| crystal | symmetry | theory | calculated band gap [eV] |
|---|---|---|---|
| trigonal CaBeZnAs2 | P-3m1, trigonal | HSE | 1.18 |